Computed values

[HSE] near-interface H interstitial in GeO2/Ge(001), depth of 3.7 Å in amorphous GeO2 from interface 1, 1 O neighbor(s) in charge state +1, 1 O neighbor(s) in charge state -1 (remark: one site in one model; one charge is only metastable; the H stays a proton, with its electrons on the stack's own atoms; this method missed its lab check): transition level above valence band of Ge (0/-1) = 0.71 eV, transition level below conduction band of Ge (0/-1) = -0.05 eV, transition level above valence band of amorphous GeO2 (0/-1) = 4.16 eV, transition level below conduction band of amorphous GeO2 (0/-1) = 1.03 eV